Calculated properties

When Cd2ZnTe2Se (Cmc21) is calculated with r2SCAN and r2SCAN+rVV10, the static ε_r is 10.2.
When BiCrTiO6 (P42nm) is calculated with r2SCAN+U and HSE06, the static ε_r is 24.6.